DFT results

## B2GdRh3(0001) surface [P6/mmm], outermost layer half a plane of Rh, subsurface GdB2
r2SCAN results
vacuum work function: 4.03 eV

## OTi3(10-10) surface [P-31c], outermost layer Ti4O, subsurface Ti4O2
r2SCAN results
vacuum work function: 3.16 eV

## Ti4SiC2 [Cmcm], (100) surface, ending in Ti4SiC2 over Ti4SiC2
r2SCAN results
vacuum work function: 3.39 eV

## AlMg4Sc3(001) surface [Immm], outermost layer Mg, subsurface Mg
r2SCAN results
vacuum work function: 3.83 eV